[GLLB-SC] CdI2-type HfSe₂, two-dimensional structure, 2 layers thick: calculated electronic band gap = 1.10 eV [measured: bulk HfSe2 (P-3m1): band gap = 1.13 eV]